r2SCAN run on Hg7MnO2 (C2/m) finished: atomic volume = 20.5 Å^3/atom
r2SCAN+rVV10 run on AuI (P42/ncm) finished: crystallographic density Dx = 8.43 g/cm³, energy relative to competing phases = 4 meV atom⁻¹, cohesive energy (E_coh) = 2.66 eV per atom [measured: density = 8.25 g/cm³ (293 K, pycnometry), cohesive energy = 501 kJ/mol, or 2.6 eV per atom (heats of formation)]
HSE06 run on LaO6PaRa2 (Fm-3m) finished: calculated smallest valence-to-conduction band separation at the same k-point = 4.90 eV, crystallographic density Dx = 8.16 g/cm³
r2SCAN run on BiPbTi2 (P-6m2) finished: crystallographic density Dx = 9.04 g/cm³, cohesive energy (E_coh) = 3.81 eV per atom, density of states at the Fermi energy = 0.72 per eV per atom
PBE run on BiCs3 (Fm-3m) finished: calculated smallest valence-to-conduction band separation at the same k-point = 0.55 eV
r2SCAN run on Ag2F9K2 (C2/m) finished: formation energy = -1.73 eV per atom
r2SCAN+U run on Cs4Mn3V4O15 (R3) finished: calculated smallest valence-to-conduction band separation at the same k-point = 1.07 eV
r2SCAN run on Pt3Y7 (P6_3mc) finished: net magnetic moment μ = 0.25 μ_B/atom